Simulation summary

Crystal & Space group & Functional & Result \\
\hline
CaHNbO$_{4}$ & P2$_{1}$ & HSE06 & calculated E$_{gap}$ 4.60 eV \\
BaSr$_{2}$ & I4/mmm & linear response in PBEsol & λ$_{ep}$ 0.21 \\